- [Ge(C6H4O2)2(OH)(H2O)]⁻ dissolved in water, octahedral, singlet, ligand bound by 4 phenolic O; ligand, in any protonation state: catecholate: ωB97M-V/SMD//B3LYP-D4 with no outer waters lowest Wiberg bond order from Ge to the ligand's phenolic O 0.54, highest Wiberg bond order from Ge to the ligand's phenolic O 0.56, WBI of the Ge–O(hydroxide) bond 0.66, Wiberg index of the germanium–water bond 0.28